Simulation summary

With PET-OMAD-S (machine-learned potential), we obtain for Mg2STe (R-3m) a wavenumber of the lowest-lying optical phonon at the Brillouin zone centre (negative if imaginary) of 74.73 cm^-1.
With GGA-PBEsol, we obtain for In5As2Sb3 (I-4m2) a wavenumber of the lowest-lying optical phonon at the Brillouin zone centre (negative if imaginary) of 33.02 cm^-1, a mean κ_lat (T = 300 K) of 8.200 W/mK, a lattice contribution to the thermal conductivity normal to the c axis at 300 K of 9.152 W/mK and an average lattice thermal conductivity of the isotopically pure crystal at 300 K of 8.225 W/mK.
With RS-DDH, we obtain for Fr2Mn2BrCl5 (Amm2) (uniaxial [100] strain of +1.6%) (remark: not the ground state) a magnetic moment of 1.0 μ_B/atom.
With HSE, we obtain for MgZn3SSe3 (Cm) an average Mg-site bond length (4 nearest neighbors) of 2.528 Å.